Simulation summary

DFT (r2SCAN) gives La replacing Th in ThTiB4 in Cmmm, No. 65 (1/4 substitution) a density of states within about 0.4 eV of the Fermi level of 0.345 states/eV per atom.

DFT (LDA) gives Tl replacing Pb in SrPbNb2O6 in Fm-3m, No. 225 (1/4 substitution) a density of states within about 0.4 eV of the Fermi level of 0.285 states/eV per atom.